GGA-PBE gives the (0001) 4H-elemental silver surface in P63/mmc (16.9 Å slab) a near-Fermi-level density of states (DOS, window half-width ≈ 0.2 eV) of 0.295 states/eV per atom.

GGA-PBEsol predicts that the (100) NiPtSi2 surface in Pmn21 (3.5 Å slab) has a near-Fermi-level density of states (DOS, window half-width ≈ 0.2 eV) of 0.740 states/eV per atom.

DFT-LDA gives Si5C2Ge3 in Cm a near-Fermi-level density of states (DOS, window half-width ≈ 0.2 eV) of 0.115 states/eV per atom.

GGA-PBE gives NiPd2IrGe2 in P-4m2 a near-Fermi-level density of states (DOS, window half-width ≈ 0.2 eV) of 0.384 states/eV per atom.

GGA-PBEsol predicts that the (0001) Co2Fe surface in P-3m1 (6.2 Å slab) has a near-Fermi-level density of states (DOS, window half-width ≈ 0.2 eV) of 1.125 states/eV per atom, a near-E_F spin polarization of -72.37 % and a largest atomic spin magnetic moment of 2.607 μ_B.

GGA-PBE gives the (110) AlGaAu surface in F-43m (8.6 Å slab) a near-Fermi-level density of states (DOS, window half-width ≈ 0.2 eV) of 0.430 states/eV per atom.

GGA-PBEsol predicts that the (100) MnCsP surface in P4/nmm (7.6 Å slab) has a near-Fermi-level density of states (DOS, window half-width ≈ 0.2 eV) of 0.708 states/eV per atom, a near-E_F spin polarization of -38.40 % and a largest atomic spin magnetic moment of 2.605 μ_B.

GGA-PBE predicts that a (10-10)-oriented surface of HfN (hafnium mononitride) in P63/mmc (10.8 Å slab) has a near-Fermi-level density of states (DOS, window half-width ≈ 0.2 eV) of 0.370 states/eV per atom.